DFT results

Compound, Symmetry, Method, Calculated VBM–CBM gap [eV]
Al3Cu4Ti, I4/mmm, r²SCAN+SOC, 0.00